{"compound": "W2Mo2S7Se", "space_group": "P3m1, trigonal", "system": "under biaxial strain of -1.5% in the (0001) plane", "method": "HSE06+D3(BJ)", "remark": "without LO-TO splitting", "highest zone-center phonon frequency [cm-1]": 508}
{"compound": "Sr3CaMg2", "space_group": "P4/mmm, tetragonal", "method": "vdW-DF3-opt1", "density of states within about 0.2 eV of the Fermi level [states/eV per atom]": 0.994}
{"compound": "Cd3Hg2S4Te", "space_group": "Imm2", "method": "evGW0@r²SCAN", "theoretical band gap [eV]": 0.68}
{"compound": "SrCaRhGa", "space_group": "R3m, rhombohedral", "method": "PBEsol", "density of states within about 0.2 eV of the Fermi level [states/eV per atom]": 0.728, "mean Fermi velocity [10⁵ m/s]": 4.274, "shear modulus (Hill average) [GPa]": 9.10, "Young's modulus (Hill average) [GPa]": 24.80, "elastic constant C11 [GPa]": 68.11, "elastic constant C12 [GPa]": 48.02}
{"compound": "Gd2Si2O7", "space_group": "C2/m, monoclinic", "system": "pressure: 5 GPa", "method": "r2SCAN", "net magnetic moment [μB/atom]": 1.27}
{"compound": "TlIn4IBr4", "space_group": "Imm2, orthorhombic", "method": "PBEsol", "formation energy [eV/atom]": -0.69}
{"compound": "BiInSb2S6", "space_group": "Cm, monoclinic", "method": "r²SCAN+D3(BJ)", "theoretical smallest direct gap [eV]": 1.308}
{"compound": "Y2LuAlO", "space_group": "P4/mmm", "system": "at 15 GPa", "method": "r2SCAN", "density of states within about 0.2 eV of the Fermi level [states/eV per atom]": 0.479}
{"compound": "Ti4Cu3Hg", "space_group": "I4/mmm, tetragonal", "method": "RPA@PBEsol", "remark": "doubtful: it includes the strain energy of another functional's geometry", "energy of mixing from TiHg and TiCu in the P4/mmm structure [meV/atom]": 45.64}
{"compound": "Ga3Sb2", "space_group": "P-3m1, trigonal", "method": "r2SCAN", "density of states within about 0.2 eV of the Fermi level [states/eV per atom]": 0.336, "Drude plasma energy (mean over directions) [eV]": 5.084, "Drude plasma energy (in the basal plane) [eV]": 5.002, "Drude plasma energy (along c) [eV]": 5.244, "resistivity times mean free path, ρλ (mean over directions) [10⁻¹⁶ Ω m²]": 17.98, "resistivity times mean free path, ρλ (in the basal plane) [10⁻¹⁶ Ω m²]": 18.35}
{"compound": "SrCaN4", "space_group": "C2, monoclinic", "method": "HSE03", "remark": "without LO-TO splitting", "highest zone-center phonon frequency [cm-1]": 1660}
{"compound": "CaRh3InGe", "space_group": "P-6m2", "method": "r2SCAN", "remark": "doubtful", "density of states within about 0.2 eV of the Fermi level [states/eV per atom]": 0.630}